DFT results

Sc2SiAs (Cmcm, orthorhombic) was studied in DFT-r2SCAN, where its heat of formation equals -1.20 eV per atom.

FeNi13O14 (C2/m, monoclinic) was studied in r2SCAN+U, where its magnetic moment equals 0.00 μB/atom.

Within HSEsol, Hf4AsN4Te (P-1) is found to have a calculated band gap Eg of 1.61 eV.

Within r2SCAN+rVV10, VLi2F6 (P2/m, monoclinic) is found to have a saturation magnetisation μ_0M_s of 0.00 T and a min(E_non-FM) − EFM of -11.7 meV per magnetic atom.

Within r2SCAN+rVV10, Zn2CdCl5 (C2/m, monoclinic) is found to have a density of 3.59 g/cc, a decomposition energy ΔEd (compound minus competing phases) of 28 meV per atom and a crystal binding energy relative to isolated atoms of 2.72 eV per atom.

AlInTlKTe4 (P4/nbm, tetragonal) was studied in r2SCAN+rVV10, where its heat of formation equals -0.71 eV per atom.

Within r2SCAN+rVV10, CsCuZn12Al2 (P-62m) is found to have a heat of formation of -0.02 eV per atom.

Within DFT-r2SCAN, the (120) surface plane of B4AsP3 (Pmn21, orthorhombic) is found to have a surface formation energy of 1.57 J m⁻².